Calculated properties

| Compound | Space group | System | Functional | Remark | Result |
|---|---|---|---|---|---|
| Sr2CuO2F2 | No. 139 | - | Boltzmann equation in the hybrid HSE06 | without scattering by spins | ratio of the best direction's lattice thermal conductivity to the worst's at 300 K by the Boltzmann equation in HSE06 1.81; lattice thermal conductivity in its worst direction at 300 K by the Boltzmann equation in HSE06 4.41 W/(m K); mean lattice thermal conductivity at 300 K by the Boltzmann equation in HSE06 6.79 W/(m K) |
| Bi3Mg6InAl2Te6 | No. 157 | - | G0W0 with spin-orbit coupling | - | theoretical band gap 0.62 eV |
| NaIn5Te8 | No. 119 | (001) facet | r2SCAN+rVV10 | - | surface energy 0.34 J/m2 |
| Lu8Zr5O22 | No. 38 | - | r2SCAN0 | - | volume 15.8 Å³/atom |